Computed values

When Li2AgSn (F-43m) is calculated with LDA, the energy of formation is -0.44 eV per atom.
When monoclinic ordered Ta<sub>0.5</sub>Nb<sub>0.5</sub>Al<sub>3</sub> (#12) (+2.4% isotropic strain within the (001) plane) is calculated with PBEsol, the calculated band gap is 0.00 eV.
When monoclinic Zn<sub>2</sub>SO (#8) ([001], [100] shear strain component = +3%) is calculated with PBEsol, the mean distance to the nearest neighbour is 2.063 Å, the shortest distance from Zn to its first shell of neighbours is 1.960 Å and the longest distance from Zn to its first shell of neighbours is 2.027 Å.
When tetragonal TiSi<sub>3</sub>O<sub>8</sub> (#115) (-1% uniaxial strain parallel to [001]) is calculated with PBEsol, the hole mass (harmonic mean over directions) is 1.531 m_e, the energy relative to the unstrained cell is 0.403 meV/atom and the uniaxial stress, positive in tension is -0.637 GPa.